Simulation summary

Compound; Symmetry; Functional; ΔHf [eV/atom]
Ru13Sn3; Pm-3m; PET-OMat-S (machine-learned potential); 0.40